An As-on-O substitution in monoclinic HfO2 (space group P21/c) (O_3c site, defect charge +5, As relaxed to an interstitial-like position next to the vacated site) was studied in r2SCAN meta-GGA, where its d(As–O) for the 4th closest O atom among the neighbours of As and of its initial site equals 2.17 angstrom, its As–O stretching force constant for the 4th nearest O among the neighbors of As and of its initial site equals -0.4 eV/Å², its minimum arsenic–hafnium separation within the combined coordination environment of As and its starting site equals 2.69 angstrom, its As–Hf bond-stretching force constant (closest Hf atom among the neighbours of As and of its original site) equals 8.9 eV/Å², its d(As–Hf) for the 2nd closest Hf neighboring As or its starting site equals 3.10 angstrom and its As–Hf stretching force constant for the 2nd nearest Hf atom among the neighbors of As and of its initial site equals 4.2 eV/Å².